First-principles data

crystal	case	method	remark	net Bader charge of the molybdenum atom in the ground state [e]	Bader charge of Mo with the core hole (hole charge included) [e]
O-covered Mo(110) (0.50 ML, threefold sites, 2×1)	surface Mo atom (bonded to 2 O and 10 Mo, and to Cl of the adsorbate; 1.1 Å below the adsorbate-free surface's top heavy atom) beside reacted BCl3 (split into BCl2 (on Mo and O) and Cl (on Mo)), coverage 0.89 × 10¹⁴ cm⁻²	r2SCAN on r2SCAN+rVV10 geometries	other products may be lower	0.72	0.26